crystal & space group & system & method & remark & result \\
\hline
TiIr2Al & P4/mmm & - & DFT (PBE) & - & D(E) averaged from about 0.4 eV below to about 0.4 eV above EF 0.449 states/eV per atom \\
AuCuSn2 & P-6m2 & Pb substituting for Sn (next to 6 Au), 1 in 16 & rev-vdW-DF2 & doubtful & D(E) averaged from about 0.4 eV below to about 0.4 eV above EF 0.308 states/eV per atom \\
CdPbTe2 & #166 & Al_Cd center, doped with 25% aluminum & DFT (PBEsol) & - & D(E) averaged from about 0.4 eV below to about 0.4 eV above EF 0.209 states/eV per atom \\
RuRe & #166 & neutral Ru_Re center, 32-atom supercell & DFT (PBEsol) & - & D(E) averaged from about 0.4 eV below to about 0.4 eV above EF 0.960 states/eV per atom \\
Sn3CuO4 & #99 & Al_Sn center (site 3 of 3), doped with 16.7% aluminum & DFT (r2SCAN) & - & D(E) averaged from about 0.4 eV below to about 0.4 eV above EF 0.092 states/eV per atom \\
ZrNbN2 & #187 & C_N center, site fraction 1/18 & DFT (r2SCAN) & - & D(E) averaged from about 0.4 eV below to about 0.4 eV above EF 0.379 states/eV per atom \\
Mo (molybdenum) & - & - & DFT (PBEsol) & - & D(E) averaged from about 0.4 eV below to about 0.4 eV above EF 0.596 states/eV per atom \\
Nb2SC MAX phase & #194 & P_C center, site fraction 1/8 & DFT (PBEsol) & - & D(E) averaged from about 0.4 eV below to about 0.4 eV above EF 0.487 states/eV per atom \\
MoGeSi & #107 & W_Mo center, site fraction 1/9 & DFT (PBE) & - & D(E) averaged from about 0.4 eV below to about 0.4 eV above EF 0.179 states/eV per atom \\
NiCo2Fe & #123 & - & DFT (PBE) & - & D(E) averaged from about 0.4 eV below to about 0.4 eV above EF 0.959 states/eV per atom; spin polarization near the Fermi level -54.47 %; maximum atom-resolved spin moment 2.669 μ_B \\
D022 zirconium trialuminide & - & neutral Al_Zr center, 36-atom supercell & DFT (PBE) & - & D(E) averaged from about 0.4 eV below to about 0.4 eV above EF 0.346 states/eV per atom \\
TaTi2ZrSi8 & #25 & - & SCAN & - & D(E) averaged from about 0.4 eV below to about 0.4 eV above EF 0.334 states/eV per atom \\
TaHf3Se7Te & #156 & neutral V_Se center (site 5 of 7), 36-atom supercell & rVV10 & - & D(E) averaged from about 0.4 eV below to about 0.4 eV above EF 0.426 states/eV per atom \\
Ni3Co3Fe2 & #115 & Al_Co center (next to 2 Co, 4 Fe and 6 Ni), site fraction 1/12 & DFT (PBEsol) & - & D(E) averaged from about 0.4 eV below to about 0.4 eV above EF 0.868 states/eV per atom; total spin moment per cell 44.48 μ_B; maximum atom-resolved spin moment 2.676 μ_B \\
NbO2 (niobium dioxide) & - & sheet, at an in-plane biaxial strain of +1% & DFT (PBE) & doubtful & D(E) averaged from about 0.4 eV below to about 0.4 eV above EF 0.596 states/eV per atom \\
alpha-iron(III) oxide & - & P_O center, doped with 16.7% phosphorus & DFT (PBEsol) & doubtful: two programs disagree under PBEsol & D(E) averaged from about 0.4 eV below to about 0.4 eV above EF 0.672 states/eV per atom \\
Zr4C3N & #166 & - & DFT (PBEsol) & - & D(E) averaged from about 0.4 eV below to about 0.4 eV above EF 0.177 states/eV per atom \\
Rh2CoFeSc2 & #12 & - & DFT (PBE) & - & D(E) averaged from about 0.4 eV below to about 0.4 eV above EF 0.919 states/eV per atom; spin polarization near the Fermi level -15.01 %; maximum atom-resolved spin moment 2.347 μ_B; energy of mixing ΔE_mix (reference states: ScFeRh and ScCoRh, both in space group Imma) -9.485 meV/atom \\
RhTe2 (rhodium ditelluride) & #205 & I_Te center, site fraction 1/16 & DFT (LDA) & - & D(E) averaged from about 0.4 eV below to about 0.4 eV above EF 0.619 states/eV per atom \\
V2Ta & #141 & Hf_V center, -1.5% equibiaxial strain parallel to (001), Hf doping level 25% & DFT (PBE) & doubtful: the average over energy may be far from the value at the Fermi level itself, and can even change the other way & D(E) averaged from about 0.4 eV below to about 0.4 eV above EF 1.132 states/eV per atom \\
fcc magnesium metal & - & neutral N_i center, 27-atom supercell & RPBE & - & D(E) averaged from about 0.4 eV below to about 0.4 eV above EF 0.476 states/eV per atom \\
Ir5Ru3 & #38 & Cu_Ru center (site 1 of 3), doped with 8.33% copper & DFT (PBEsol) & - & D(E) averaged from about 0.4 eV below to about 0.4 eV above EF 0.970 states/eV per atom \\
Sn2Ir & #225 & Pt_Ir center, doped with 25% platinum & BLYP & doubtful & D(E) averaged from about 0.4 eV below to about 0.4 eV above EF 0.375 states/eV per atom \\
LaPtIn & P-62m & - & DFT (r2SCAN) & - & D(E) averaged from about 0.4 eV below to about 0.4 eV above EF 0.646 states/eV per atom \\
FeB-type TiSi & Pnma & - & DFT (r2SCAN) & doubtful: the average over energy may be far from the value at the Fermi level itself, and can even change the other way & D(E) averaged from about 0.4 eV below to about 0.4 eV above EF 0.370 states/eV per atom \\
W4Nb & #139 & neutral V_W center (next to 8 W), 25-atom supercell & DFT (r2SCAN) & - & D(E) averaged from about 0.4 eV below to about 0.4 eV above EF 0.538 states/eV per atom \\
In3NAs2 & #156 & - & DFT (PBE) & - & D(E) averaged from about 0.4 eV below to about 0.4 eV above EF 0.126 states/eV per atom \\
Ti8C5 & R-3m & neutral Ti interstitial, 26-atom cell & DFT (PBE) & - & D(E) averaged from about 0.4 eV below to about 0.4 eV above EF 0.523 states/eV per atom \\
Sn2SiC & #160 & neutral V_Sn center (4-fold site), 28-atom supercell & DFT (LDA) & - & D(E) averaged from about 0.4 eV below to about 0.4 eV above EF 0.203 states/eV per atom \\
2H-tantalum(IV) sulfide & - & neutral H_i center, 24-atom supercell & rev-vdW-DF2 & - & D(E) averaged from about 0.4 eV below to about 0.4 eV above EF 0.514 states/eV per atom \\
TaNbCo6 & Fm-3m & neutral Ta vacancy, 32-atom cell & DFT (LDA) & - & D(E) averaged from about 0.4 eV below to about 0.4 eV above EF 1.348 states/eV per atom; spin polarization near the Fermi level -12.46 %; total spin moment per cell 5.893 μ_B; maximum atom-resolved spin moment 0.404 μ_B \\
MnSb2Se4 & #2 & neutral Sb_i center, 28-atom supercell & r2SCAN+rVV10 & not the ground state; doubtful: the cell, or its vacuum, may be too small for this result & D(E) averaged from about 0.4 eV below to about 0.4 eV above EF 0.108 states/eV per atom; spin polarization near the Fermi level 80.56 % \\